Computed values

crystal	symmetry	functional	calculated minimum vertical band gap [eV]
monoclinic ordered Cd₀.₇₅Zn₀.₂₅Se₀.₂₅Te₀.₇₅	Cm	HSEsol	1.262